Al$_3$Ga$_5$As$_8$ (P$\bar{4}$, No. 81)
functional: DFT (r2SCAN)
bulk modulus B: 74 GPa

PtMg$_2$Te (R$\bar{3}$m, No. 166)
functional: DFT (r2SCAN)
bulk modulus B: 64 GPa

VI$_3$ (vanadium triiodide) (P6$_3$/mcm, No. 193)
functional: r²SCAN+U+rVV10
bulk modulus B: 13 GPa

Fe$_3$(HPO$_4$)(H$_2$PO$_4$)(OH)$_6$·6H$_2$O (P1, No. 1)
functional: r²SCAN+U+rVV10
bulk modulus B: 58 GPa